Computed values

[HSE06] Ti2Nb (#139), (001) facet, 17.5 Å thick film: workfunction = 3.33 eV